{"formula": "amorphous In-Zn-O with In:Zn = 2:1", "case": "O atom (bonded to 2 In and 1 Zn; to 2 In and 2 Zn without the defect; 2.88 Å from the defect) at interstitial H (charge +1; as a hydroxyl; nearest metals In at 2.6 Å, In at 2.6 Å, In at 2.7 Å, Zn at 2.8 Å and Zn at 2.9 Å)", "xc": "HSE06 on r2SCAN geometries", "remark": "such values missed their lab check; a learned potential made the glass", "quadrupole coupling C_Q of ¹⁷O [MHz]": 3.85}
{"formula": "corundum (Al₂O₃)", "case": "Na on the Al site, charge -1, spin 1/2, about C1 symmetry, nucleus: Na with 6 O at 2.04 to 2.25 Å, part of the defect, 2.1 Å from the atom with the most spin", "xc": "PBEsol on HSE06 geometries", "remark": "the isotropic part lacks core polarization", "isotropic ²³Na hyperfine coupling a [MHz]": -7.61, "axial ²³Na hyperfine coupling b (A∥ = a + 2b) [MHz]": 6.24}
{"formula": "amorphous In-Ga-O with In:Ga = 2:1", "case": "In atom (bonded to 7 O; 3.54 Å from the defect) at interstitial H (charge -1; as H on metal; nearest metals In at 2.0 Å, In at 2.0 Å, Ga at 3.0 Å, Ga at 3.2 Å and In at 3.5 Å)", "xc": "r2SCAN", "remark": "such values missed their lab check, which had only other elements; a learned potential made the glass; usually not the lowest form at this charge; includes a lasting rearrangement of the glass", "quadrupole coupling C_Q of ¹¹⁵In [MHz]": 145, "field-gradient asymmetry η": 0.61}
{"formula": "amorphous Ga2O3", "case": "O atom (neighbours Ga at 1.86 Å (which has 4 O), Ga at 1.90 Å (5 O), Ga at 2.02 Å (6 O)), defect-free, quenched sample 8, 1 eV broadening, energy scale calibrated to ZnO's measured peak", "xc": "r2SCAN with a full core hole", "remark": "such values missed their lab check; a learned potential made the glass", "onset of the O K-edge absorption (where the cross-section reaches 0.25 Mb) [eV]": 532.84, "centroid of the O K-edge absorption (over 528 to 548 eV) [eV]": 538.60, "peak energy of the O K-edge absorption (1st of 3 peaks) [eV]": 535.1, "peak energy of the O K-edge absorption (2nd of 3 peaks) [eV]": 538.1, "peak energy of the O K-edge absorption (3rd of 3 peaks) [eV]": 545.3}